Simulation summary

Crystal & Symmetry & Case & Functional & Density of electronic states g(E) within roughly 0.2 eV on either side of the Fermi level [states/eV per atom] \\
\hline
Ir8Ge & I4/mmm & +3% biaxial strain in the (110) plane & vdW-DF-cx & 1.135 \\